| crystal | space group | system | method | result |
|---|---|---|---|---|
| VFeGa | I4mm | - | LDA | density of states within about 0.2 eV of the Fermi energy 0.602 states/eV per atom; average electron speed at the Fermi level 1.946 10⁵ m/s |
| MoNb3N4 | P-6m2 | under biaxial strain of +1.5% in the (0001) plane | LDA | density of states within about 0.2 eV of the Fermi energy 0.299 states/eV per atom |
| Hf3Si2 | P4/mbm | - | optB88-vdW | density of states within about 0.2 eV of the Fermi energy 0.717 states/eV per atom |
| IrPtBaSi2 | I-4m2 | - | GGA-PBEsol | density of states within about 0.2 eV of the Fermi energy 0.419 states/eV per atom; VRH shear modulus G 52.07 GPa; aggregate Young's modulus Y (VRH) 127.7 GPa; second-order elastic constant C11 196.9 GPa; second-order elastic constant C12 82.51 GPa; second-order elastic constant C13 51.13 GPa |
| Zr4SnC2Sb | P-6m2 | at 9 GPa | MS-B86bl | density of states within about 0.2 eV of the Fermi energy 0.419 states/eV per atom |
| AlBN2 | P21/m | - | rev-vdW-DF2 | density of states within about 0.2 eV of the Fermi energy 0.176 states/eV per atom |
| Sn2Te2Se | Cmc21 | -1.5% uniaxial strain parallel to [100] | BEEF-vdW | density of states within about 0.2 eV of the Fermi energy 0.496 states/eV per atom |
| ZnSr2Ba2 | I4/mmm | - | r²SCAN | density of states within about 0.2 eV of the Fermi energy 1.172 states/eV per atom |
| MgHf4C2As | P-6m2 | - | r²SCAN | density of states within about 0.2 eV of the Fermi energy 0.515 states/eV per atom |
| TcCl6 | P-31m | - | r2SCAN+rVV10+SOC | density of states within about 0.2 eV of the Fermi energy 0.476 states/eV per atom; largest local spin magnetic moment μ_spin 1.109 Bohr magnetons; largest magnitude of the atomic orbital moment μL 0.060 Bohr magnetons |
| Au3PdZr2 | P4mm | - | LDA | density of states within about 0.2 eV of the Fermi energy 0.446 states/eV per atom |
| PbMn3Ge2 | P6/mmm | - | rMGGAC | density of states within about 0.2 eV of the Fermi energy 0.688 states/eV per atom; DOS spin polarization near EF 0.12 %; largest local spin magnetic moment μ_spin 2.919 Bohr magnetons |
| HfVS4 | C2/m | on the lattice of HfSnS4 | rev-vdW-DF2 | density of states within about 0.2 eV of the Fermi energy 0.736 states/eV per atom; DOS spin polarization near EF 91.85 %; largest local spin magnetic moment μ_spin 1.170 Bohr magnetons |
| Y5NiS4 | I4/m | - | LDA | density of states within about 0.2 eV of the Fermi energy 0.593 states/eV per atom |
| CdO | Pm-3m | - | r²SCAN | density of states within about 0.2 eV of the Fermi energy 0.286 states/eV per atom; average electron speed at the Fermi level 1.462 10⁵ m/s |
| Ni5Pt3 | R-3m | at 2.5 GPa | GGA-PBEsol | density of states within about 0.2 eV of the Fermi energy 1.522 states/eV per atom; DOS spin polarization near EF -72.28 %; largest local spin magnetic moment μ_spin 0.755 Bohr magnetons |
| Al2PdIr2FeTi2 | P-4m2 | - | WC | density of states within about 0.2 eV of the Fermi energy 0.471 states/eV per atom; DOS spin polarization near EF 29.39 %; largest local spin magnetic moment μ_spin 0.717 Bohr magnetons |
| AgNiLa2Ge4 | Amm2 | - | GGA-PBEsol | density of states within about 0.2 eV of the Fermi energy 0.363 states/eV per atom |
| Y4Pt3Ga | Pmm2 | -1% biaxial strain in the (001) plane | r²SCAN | density of states within about 0.2 eV of the Fermi energy 0.691 states/eV per atom; E(ε) − E(0) 1.775 meV atom⁻¹; average in-plane normal stress (+ tensile, − compressive) -1.254 GPa |
| IrRu3WSi5 | P4mm | - | HSE | density of states within about 0.2 eV of the Fermi energy 0.272 states/eV per atom |
| RuCaC | P4/nmm | at 3 GPa | v2-sregTM | density of states within about 0.2 eV of the Fermi energy 0.479 states/eV per atom |
| Co6N | P-31m | FM state | PBEsol+SOC | density of states within about 0.2 eV of the Fermi energy 1.210 states/eV per atom; largest local spin magnetic moment μ_spin 1.341 Bohr magnetons; largest magnitude of the atomic orbital moment μL 0.050 Bohr magnetons |
| OsV2 | P-3m1 | - | HSEsol | density of states within about 0.2 eV of the Fermi energy 0.378 states/eV per atom; average electron speed at the Fermi level 6.892 10⁵ m/s |
| HfAuGa | P-62m | - | GGA-PBEsol | density of states within about 0.2 eV of the Fermi energy 0.584 states/eV per atom; VRH shear modulus G 40.17 GPa; aggregate Young's modulus Y (VRH) 110.2 GPa; second-order elastic constant C11 208.4 GPa; second-order elastic constant C12 119.9 GPa; second-order elastic constant C13 130.7 GPa |
| Al4NiYSi2 | R-3m | - | GGA-PBEsol | density of states within about 0.2 eV of the Fermi energy 0.246 states/eV per atom; VRH shear modulus G 58.20 GPa; aggregate Young's modulus Y (VRH) 145.2 GPa; second-order elastic constant C11 179.7 GPa; second-order elastic constant C12 65.26 GPa; second-order elastic constant C13 52.65 GPa |
| Al4Sb3Se | Cmmm | at the lattice parameters of Sc4Sb3Se | GGA-PBEsol | density of states within about 0.2 eV of the Fermi energy 0.445 states/eV per atom |
| PdS | P63/mmc | under biaxial strain of +2% in the (0001) plane | LDA | density of states within about 0.2 eV of the Fermi energy 0.519 states/eV per atom; E(ε) − E(0) 6.716 meV atom⁻¹; average in-plane normal stress (+ tensile, − compressive) 3.776 GPa |
| Co5Cu | P2/m | -1.5% biaxial strain in the (010) plane | GGA-PBEsol | density of states within about 0.2 eV of the Fermi energy 1.041 states/eV per atom; DOS spin polarization near EF -68.39 %; largest local spin magnetic moment μ_spin 1.574 Bohr magnetons; average in-plane normal stress (+ tensile, − compressive) -6.535 GPa |
| Ti3Nb2ZrGe2Si | Amm2 | biaxially strained by +2.4% in the (010) plane, cell otherwise fixed | r²SCAN | density of states within about 0.2 eV of the Fermi energy 0.323 states/eV per atom; E(ε) − E(0) 20.41 meV atom⁻¹; average in-plane normal stress (+ tensile, − compressive) 7.905 GPa |
| TiTaO4 | I-4m2 | -0.8% biaxial strain in the (001) plane | r²SCAN | density of states within about 0.2 eV of the Fermi energy 0.408 states/eV per atom; DOS spin polarization near EF 84.14 %; largest local spin magnetic moment μ_spin 0.686 Bohr magnetons; E(ε) − E(0) 1.773 meV atom⁻¹; average in-plane normal stress (+ tensile, − compressive) -2.484 GPa |
| Ag3Co5 | Pmm2 | at the lattice parameters of Co5Pd3 | GGA-PBEsol | density of states within about 0.2 eV of the Fermi energy 1.037 states/eV per atom; DOS spin polarization near EF -69.55 %; largest local spin magnetic moment μ_spin 1.662 Bohr magnetons |
| 4H-Ag | P63/mmc | +4.5% shear strain between [1-100] and [11-20] | LDA | density of states within about 0.2 eV of the Fermi energy 0.272 states/eV per atom; average electron speed at the Fermi level 13.98 10⁵ m/s |